formula; symmetry; case; functional; remark; result
tetragonal titanium trialuminide; I4/mmm; W incorporated on the Al sublattice (W(Al)), Al 4d site, D0_22 structure; DFT-r2SCAN; not checked against measurements; "formation energy relative to the most stable W site in the extreme Al-rich limit, where a native defect has zero formation energy 3.16 eV; formation energy relative to the most stable W site in the extreme Ti-rich limit, where a native defect has zero formation energy 0.52 eV; relative formation energy of W (most stable site = 0) at chemical potentials midway between the two limits 1.84 eV"
CoSi2; Fm-3m; W on Si's site; RPBE; not checked against measurements; "formation energy relative to the most stable W site in the extreme Co-rich limit, where a native defect has zero formation energy 0.00 eV; formation energy relative to the most stable W site in the extreme Si-rich limit, where a native defect has zero formation energy 0.31 eV; relative formation energy of W (most stable site = 0) at chemical potentials midway between the two limits 0.08 eV"